Computed values

Cu<sub>4</sub>Cd<sub>2</sub>Si<sub>2</sub>Te<sub>5</sub>S<sub>3</sub> in P1 by LDA (remark: doubtful: it includes the strain energy of another functional's geometry) => mixing energy relative to Cu<sub>2</sub>CdSiS<sub>4</sub> and Cu<sub>2</sub>CdSiTe<sub>4</sub> in the Pmn21 structure 41.64 meV per atom